ThSi2-type BaGe₂; r2SCAN; Ba 5p orbital occupancy per atom: 6.0; DOS-weighted average of E − E_F over occupied Ba 5p states: -13.43 eV; Ge 4s orbital occupancy per atom: 1.5; DOS-weighted average of E − E_F over occupied Ge 4s states: -8.23 eV; Ge 4p orbital occupancy per atom: 3.1; DOS-weighted average of E − E_F over occupied Ge 4p states: -2.54 eV
Th₅GeSe₄ [Immm]; r2SCAN+rVV10; Ge 4p orbital occupancy per atom: 2.9; DOS-weighted average of E − E_F over occupied Ge 4p states: -2.24 eV; Se 4p orbital occupancy per atom: 4.2; DOS-weighted average of E − E_F over occupied Se 4p states: -5.06 eV
Fe₄Ta₃Ti [P4/mmm]; r2SCAN; Ti 3d orbital occupancy per atom: 2.9; DOS-weighted average of E − E_F over occupied Ti 3d states: -2.05 eV; Ta 5d orbital occupancy per atom: 4.0; DOS-weighted average of E − E_F over occupied Ta 5d states: -2.85 eV; Fe 3d orbital occupancy per atom: 6.9; DOS-weighted average of E − E_F over occupied Fe 3d states: -2.10 eV
Ag₄Mg₆La [P6̄m2]; r2SCAN; La 5d orbital occupancy per atom: 2.6; DOS-weighted average of E − E_F over occupied La 5d states: -1.32 eV; La 4f orbital occupancy per atom: 0.1; DOS-weighted average of E − E_F over occupied La 4f states: -1.15 eV; Ag 4d orbital occupancy per atom: 9.9; DOS-weighted average of E − E_F over occupied Ag 4d states: -5.26 eV
PuY₂Tl₃Se₆ [C2/m]; r2SCAN+rVV10; Tl 6s orbital occupancy per atom: 1.9; normalized first moment of the occupied Tl 6s projected density of states about the VBM: -4.77 eV; Tl 6p orbital occupancy per atom: 0.9; Y 4d orbital occupancy per atom: 1.7; Pu 6d orbital occupancy per atom: 2.1; Pu 5f orbital occupancy per atom: 5.3
hcp Sm; r2SCAN; Sm 5d orbital occupancy per atom: 2.1; DOS-weighted average of E − E_F over occupied Sm 5d states: -1.00 eV
NbAsSe5 [P21/m]; r2SCAN+rVV10; Nb 4d orbital occupancy per atom: 4.0; DOS-weighted average of E − E_F over occupied Nb 4d states: -3.46 eV; As 4s orbital occupancy per atom: 1.9; DOS-weighted average of E − E_F over occupied As 4s states: -10.38 eV; As 4p orbital occupancy per atom: 2.7; Se 4p orbital occupancy per atom: 4.2
UCdRb₂Te₄ [P2/m]; r2SCAN+rVV10; Rb 4p orbital occupancy per atom: 6.0; DOS-weighted average of E − E_F over occupied Rb 4p states: -11.95 eV; Cd 4d orbital occupancy per atom: 10; DOS-weighted average of E − E_F over occupied Cd 4d states: -8.91 eV; U 6d orbital occupancy per atom: 2.4; U 5f orbital occupancy per atom: 2.9
IrMg₂P [Amm2]; r2SCAN; Ir 5d orbital occupancy per atom: 8.4; DOS-weighted average of E − E_F over occupied Ir 5d states: -2.89 eV; P 3p orbital occupancy per atom: 4.2; DOS-weighted average of E − E_F over occupied P 3p states: -4.31 eV
ZnSrRbCl₅ [C2/c]; r2SCAN+rVV10; Rb 4p orbital occupancy per atom: 6.0; normalized first moment of the occupied Rb 4p projected density of states about the VBM: -8.19 eV; Zn 3d orbital occupancy per atom: 10; normalized first moment of the occupied Zn 3d projected density of states about the VBM: -4.58 eV; Cl 3p orbital occupancy per atom: 5.8; normalized first moment of the occupied Cl 3p projected density of states about the VBM: -0.90 eV
Au₃Ag₂Mg [Cmmm]; r2SCAN; Ag 4d orbital occupancy per atom: 9.9; DOS-weighted average of E − E_F over occupied Ag 4d states: -4.74 eV; Au 5d orbital occupancy per atom: 9.8; DOS-weighted average of E − E_F over occupied Au 5d states: -4.64 eV
ordered SrIr₂In₀.₅Ga₁.₅ [P4̄m2]; r2SCAN; Ga 4s orbital occupancy per atom: 1.3; DOS-weighted average of E − E_F over occupied Ga 4s states: -6.81 eV; Ga 4p orbital occupancy per atom: 2.2; DOS-weighted average of E − E_F over occupied Ga 4p states: -3.12 eV
Ga₂Pt₉Cr [P4/mmm]; r2SCAN; Cr 3d orbital occupancy per atom: 4.9; DOS-weighted average of E − E_F over occupied Cr 3d states: -2.11 eV; Pt 5d orbital occupancy per atom: 8.9; DOS-weighted average of E − E_F over occupied Pt 5d states: -3.57 eV; Ga 4s orbital occupancy per atom: 1.2; DOS-weighted average of E − E_F over occupied Ga 4s states: -7.05 eV
MoTeO₆ [R3̄]; r2SCAN; Mo 4d orbital occupancy per atom: 3.3; normalized first moment of the occupied Mo 4d projected density of states about the VBM: -4.29 eV; Te 5s orbital occupancy per atom: 0.6; normalized first moment of the occupied Te 5s projected density of states about the VBM: -9.77 eV; Te 5p orbital occupancy per atom: 1.1; normalized first moment of the occupied Te 5p projected density of states about the VBM: -5.81 eV
Zn₂ScO₆P [C2/c]; r2SCAN; O 2p orbital occupancy per atom: 5.1; normalized first moment of the occupied O 2p projected density of states about the VBM: -3.03 eV
InPtPdGd [P6₃mc]; r2SCAN; Gd 5d orbital occupancy per atom: 2.0; DOS-weighted average of E − E_F over occupied Gd 5d states: -2.75 eV; Gd 4f orbital occupancy per atom: 7.1; DOS-weighted average of E − E_F over occupied Gd 4f states: -5.30 eV; Pd 4d orbital occupancy per atom: 9.3; DOS-weighted average of E − E_F over occupied Pd 4d states: -3.12 eV
C₁₁H₉Cl₂N₃O [P1̄]; r2SCAN+rVV10; C 2p orbital occupancy per atom: 2.7; normalized first moment of the occupied C 2p projected density of states about the VBM: -4.72 eV; H 1s orbital occupancy per atom: 0.7; normalized first moment of the occupied H 1s projected density of states about the VBM: -4.78 eV; O 2p orbital occupancy per atom: 4.5; normalized first moment of the occupied O 2p projected density of states about the VBM: -3.29 eV
Ga₄PtRuSc₂ [Amm2]; r2SCAN; Sc 3d orbital occupancy per atom: 1.7; DOS-weighted average of E − E_F over occupied Sc 3d states: -2.10 eV; Ru 4d orbital occupancy per atom: 7.5; DOS-weighted average of E − E_F over occupied Ru 4d states: -2.02 eV; Pt 5d orbital occupancy per atom: 8.9; DOS-weighted average of E − E_F over occupied Pt 5d states: -3.98 eV
PtZrLa [P4/nmm]; r2SCAN; Pt 5d orbital occupancy per atom: 8.8; DOS-weighted average of E − E_F over occupied Pt 5d states: -3.99 eV
V₂UO₈ [Pnma]; r2SCAN; U 6d orbital occupancy per atom: 1.6; normalized first moment of the occupied U 6d projected density of states about the VBM: -3.12 eV; U 5f orbital occupancy per atom: 2.6; normalized first moment of the occupied U 5f projected density of states about the VBM: -1.68 eV; V 3d orbital occupancy per atom: 2.9; normalized first moment of the occupied V 3d projected density of states about the VBM: -3.23 eV
Pu₃NiCs₂O₁₂ [P1̄]; r2SCAN+U; Cs 5p orbital occupancy per atom: 5.9; normalized first moment of the occupied Cs 5p projected density of states about the VBM: -6.96 eV; Ni 3d orbital occupancy per atom: 8.1; normalized first moment of the occupied Ni 3d projected density of states about the VBM: -3.05 eV; Pu 6d orbital occupancy per atom: 1.6; normalized first moment of the occupied Pu 6d projected density of states about the VBM: -3.75 eV
AuPtRhY [Pmmm]; r2SCAN; Y 4d orbital occupancy per atom: 2.2; DOS-weighted average of E − E_F over occupied Y 4d states: -3.03 eV; Rh 4d orbital occupancy per atom: 8.5; DOS-weighted average of E − E_F over occupied Rh 4d states: -1.64 eV; Pt 5d orbital occupancy per atom: 9.0; DOS-weighted average of E − E_F over occupied Pt 5d states: -2.85 eV
Ag₂CuBa₆ [P2₁/c]; r2SCAN; Ba 5p orbital occupancy per atom: 6.0; DOS-weighted average of E − E_F over occupied Ba 5p states: -14.59 eV; Cu 3d orbital occupancy per atom: 9.9; DOS-weighted average of E − E_F over occupied Cu 3d states: -3.13 eV; Ag 4d orbital occupancy per atom: 9.9; DOS-weighted average of E − E_F over occupied Ag 4d states: -4.86 eV
IrGeAs [P2₁/c]; r2SCAN; Ir 5d orbital occupancy per atom: 7.9; DOS-weighted average of E − E_F over occupied Ir 5d states: -3.39 eV; Ge 4s orbital occupancy per atom: 1.5; DOS-weighted average of E − E_F over occupied Ge 4s states: -8.49 eV; Ge 4p orbital occupancy per atom: 2.6; DOS-weighted average of E − E_F over occupied Ge 4p states: -3.72 eV
Ni4Cu4Zn [I4/mmm]; r2SCAN; Ni 3d orbital occupancy per atom: 8.9; DOS-weighted average of E − E_F over occupied Ni 3d states: -1.68 eV; Cu 3d orbital occupancy per atom: 9.8; DOS-weighted average of E − E_F over occupied Cu 3d states: -3.03 eV; Zn 3d orbital occupancy per atom: 10; DOS-weighted average of E − E_F over occupied Zn 3d states: -7.49 eV
C₁₁H₉ClN₂ [P1̄]; r2SCAN+rVV10; Cl 3p orbital occupancy per atom: 5.1; normalized first moment of the occupied Cl 3p projected density of states about the VBM: -3.97 eV
RuHf₆Te₂ [P6̄2m]; r2SCAN; Hf 5d orbital occupancy per atom: 3.2; DOS-weighted average of E − E_F over occupied Hf 5d states: -2.27 eV; Ru 4d orbital occupancy per atom: 7.3; DOS-weighted average of E − E_F over occupied Ru 4d states: -2.86 eV; Te 5s orbital occupancy per atom: 1.6; DOS-weighted average of E − E_F over occupied Te 5s states: -13.55 eV
Pd₈MnV₂ [C2/m]; r2SCAN; V 3d orbital occupancy per atom: 3.7; DOS-weighted average of E − E_F over occupied V 3d states: -2.05 eV; Mn 3d orbital occupancy per atom: 5.4; DOS-weighted average of E − E_F over occupied Mn 3d states: -3.10 eV; Pd 4d orbital occupancy per atom: 9.3; DOS-weighted average of E − E_F over occupied Pd 4d states: -3.09 eV
ZnPt₆Ti [P4/mmm]; r2SCAN; Ti 3d orbital occupancy per atom: 2.8; DOS-weighted average of E − E_F over occupied Ti 3d states: -3.04 eV; Pt 5d orbital occupancy per atom: 9.0; DOS-weighted average of E − E_F over occupied Pt 5d states: -3.60 eV; Zn 3d orbital occupancy per atom: 10; DOS-weighted average of E − E_F over occupied Zn 3d states: -7.15 eV
Ti₄AsN₃ [P6₃/mmc]; r2SCAN; N 2p orbital occupancy per atom: 4.2; DOS-weighted average of E − E_F over occupied N 2p states: -5.45 eV
Co2Pt [Cmcm]; r2SCAN; Co 3d orbital occupancy per atom: 7.7; DOS-weighted average of E − E_F over occupied Co 3d states: -2.74 eV; Pt 5d orbital occupancy per atom: 9.0; DOS-weighted average of E − E_F over occupied Pt 5d states: -4.04 eV
Pt₃Hf₇ [P6₃mc]; r2SCAN; Hf 5d orbital occupancy per atom: 3.0; DOS-weighted average of E − E_F over occupied Hf 5d states: -2.06 eV; Pt 5d orbital occupancy per atom: 8.7; DOS-weighted average of E − E_F over occupied Pt 5d states: -4.49 eV